Simulation summary

(110)-oriented cubic NiVSi surface [F-43m, no. 216], 3.8 Å film; DFT-PBEsol (remark: doubtful); electronic DOS in a window of about ±0.2 eV centered on the Fermi energy 0.419 states/eV per atom; spin polarization P close to the Fermi level 45.58 %
tetragonal Ni2LuB2C [I4/mmm, no. 139]; DFT-r2SCAN; electronic DOS in a window of about ±0.2 eV centered on the Fermi energy 0.474 states/eV per atom
(11-20)-oriented hexagonal CuNi surface [P-6m2, no. 187], 4.9 Å film; optB88-vdW; electronic DOS in a window of about ±0.2 eV centered on the Fermi energy 1.137 states/eV per atom
(010)-oriented orthorhombic MoHfSi surface [Pnma, no. 62], 5.2 Å film; DFT-PBEsol; electronic DOS in a window of about ±0.2 eV centered on the Fermi energy 0.933 states/eV per atom
(110)-oriented tetragonal RuFe surface [P4/mmm, no. 123], 7.3 Å film; DFT-PBE (remark: doubtful); electronic DOS in a window of about ±0.2 eV centered on the Fermi energy 1.566 states/eV per atom
Cu3Ni2, film, in (001) orientation,, about 13 Å thick ({110} on the underlying cubic axes), with Pt for the outermost Ni; PW91; electronic DOS in a window of about ±0.2 eV centered on the Fermi energy 0.879 states/eV per atom
(001)-oriented monoclinic GaFeMnAs surface [P21, no. 4], 14.0 Å film; DFT-PBEsol; electronic DOS in a window of about ±0.2 eV centered on the Fermi energy 0.790 states/eV per atom; spin polarization P close to the Fermi level -30.85 %; max. atomic spin moment m_s 2.632 Bohr magnetons
(100)-oriented orthorhombic NiPdGe2 surface [Pmn21, no. 31], 7.0 Å film; DFT-PBEsol; electronic DOS in a window of about ±0.2 eV centered on the Fermi energy 0.448 states/eV per atom